First-principles data

crystal, space group, system, theory, result
orthorhombic BaNi2Ge2, Pnma, -, r2SCAN, occupation n_5p per Ba atom 6.0; band center ε_5p − EF of occupied Ba states -13.84 eV; occupation n_3d per Ni atom 8.9; band center ε_3d − EF of occupied Ni states -2.16 eV; occupation n_4s per Ge atom 1.6; band center ε_4s − EF of occupied Ge states -8.82 eV
tetragonal LaIr2SnAs, P4/nmm, -, r2SCAN, mean La Bader volume 21.3 Å3; mean Ir Bader volume 22.8 Å3; mean Sn Bader volume 18.9 Å3; mean As Bader volume 16.6 Å3
orthorhombic ordered Rb0.5Li0.5NpS2, Cmcm, Np-237 Mossbauer data, r2SCAN, Np isomer shift relative to NpAl2 24 mm/s
tetragonal Rh2IrO6, P42/mnm, -, r2SCAN, mean Rh Bader volume 10.9 Å3; mean Ir Bader volume 11.5 Å3; mean O Bader volume 10.1 Å3
monoclinic MgPdSn3, C2/m, -, r2SCAN, C44 28.7 GPa; C55 26.3 GPa; C66 10.4 GPa; C15 4.0 GPa; C25 -4.8 GPa; C35 1.2 GPa
orthorhombic CaTi3O7, Pnma, -, r²SCAN shifted to the HSE06 gap, direct-transition absorption onset at α = 1 × 10⁴ cm⁻¹ 4.66 eV; computed blueshift of the absorption onset from the bandgap 0.02 eV; direct-transition absorption onset at α = 10 × 10⁴ cm⁻¹ 5.95 eV; α at 589 nm (direct transitions only) 0.00 per μm; ideal PCE at 0.5 μm absorber thickness (direct transitions only) 0.0 %
orthorhombic SrNi5Zn7, Imm2, -, r2SCAN, width of the hyperbolic region 0.00 eV; average interband ε₂ between 800 and 2500 nm 44
FrVOF3, Pbam, -, r²SCAN+U, formation energy relative to the convex hull 0.0 meV/atom; D_calc 5.37 g/cm^3; formation energy with SOC -2.976 eV/atom
orthorhombic FeV2Se5, Cmcm, -, HSE06, computed bandgap energy 0.00 eV
rhombohedral Bi2SnSe4, R-3m, -, r²SCAN+SOC, spin-splitting energy ΔE (VB) 0.00 meV; linear spin-splitting coefficient for holes 0.00 eV Å; conduction band spin-splitting energy 0.00 meV; linear spin-splitting coefficient of the conduction band 0.00 eV Å
monoclinic KBiHgS3, P21/m, -, r²SCAN+rVV10, energy offset between the first and second valence bands 0.00 eV
hexagonal Cs3Cr2Br9, P63/mmc, -, r²SCAN+U+rVV10, Weiss temperature -3.8 K